Calculated properties

Crystal	System	Theory	Remark	¹⁷O C_Q [MHz]	Quadrupole asymmetry parameter η
low-density amorphous structure of InGaZnO4 at 4.75 grams per cubic centimetre	O atom (bonded to 2 Ga and 1 Zn; 3.78 Å from the defect) at an O vacancy (charge 0; the missing O was bonded to 1 In, 1 Ga and 1 Zn; nearest metals Ga at 1.5 Å, In at 1.9 Å, Zn at 2.2 Å, Ga at 3.3 Å and Ga at 3.4 Å)	DFT-r2SCAN	such values missed their lab check; a learned potential made the glass	4.28	0.63